| formula | space group | case | method | remark | result |
|---|---|---|---|---|---|
| barium magnesium fluoride (BaMgF4) | No. 36 | (100) facet, terminated by BaMgF4 over BaMgF4, from the bulk band edges | HSE06 | - | conduction band minimum below the vacuum level -0.76 eV |
| TiSi2O6 | C2/c | Mn on Ti's site | r2SCAN with HSE06 band edges | further charges may be stable | unpaired-spin count for q = 0 3; unpaired-spin count for q = -1 4; unpaired-spin count for q = -2 5 |
| zirconium aluminum antimonide (Zr5AlSb3) | No. 193 | (0001) facet, terminated by a half-occupied layer of Zr2Al over Zr3Sb3 | r2SCAN | - | surface formation energy 1.48 J/m² |
| samarium zinc germanide (Sm2Zn6Ge3) | No. 189 | (10-10) facet, terminated by Ge over Sm | r2SCAN | - | directionally averaged tensile surface stress -0.1 N/m |
| rutile GeO2 | P42/mnm | Al on Ge's site next to a vacancy of O | HSE06 | - | metastable (+/0) level relative to the valence band maximum 3.14 eV; metastable (+/0) level's depth below the conduction band minimum 0.60 eV; metastable (0/-) level relative to the valence band maximum 2.75 eV; metastable (0/-) level's depth below the conduction band minimum 0.99 eV |
| Al2Cu2TeS3 | No. 5 | vacancy on the Cu sublattice | HSE06 | - | (0/-) level relative to the valence band maximum 0.11 eV; (0/-) level's depth below the conduction band minimum 2.27 eV |
| Sc-Al compound Sc5Al | No. 65 | (001) facet, terminated by 3 Sc over Sc2Al | r2SCAN | - | vacuum work function 3.38 eV |
| Lu2Ti4O11 | C2/c | Lu vacancy | r2SCAN with HSE06 band edges | further charges may be stable | zero-phonon energy for electron capture at a centre of charge +1 3.16 eV; reorganization energy for electron capture by the q = +1 defect 1.80 eV; mean phonon energy of the q → q − 1 electron-capture transition with q = +1 77 meV; classical CC-diagram barrier to nonradiative electron trapping by a defect of charge +1 0.26 eV; luminescence peak if a centre of charge +1 captures an electron radiatively 1.36 eV; emission FWHM at 300 K for electron capture in charge state +1 0.92 eV |
| rubidium tungsten sulfide (Rb2WS4) | No. 62 | (101) facet, terminated by 2 S over Rb | r2SCAN+rVV10 | - | displacement of surface sulfur atoms away from the middle of the slab -0.05 Å |
| (GaxCo1−x)2O3 (x = 0.875) | No. 12 | randomly mixed alloy | r2SCAN | - | mean magnitude of ms(Co) inside atomic spheres 1.82 μB |
| FeNb2VSe10 | Pm | - | r2SCAN+rVV10 | - | interlayer spacing in the crystal 8.30 Å; nearest atom-pair distance across the interlayer gap 3.31 Å |
| orthorhombic MnCaO3 | - | (100) facet, terminated by 2 O over Ca, from the bulk band edges | HSE06 | - | IP 7.63 eV |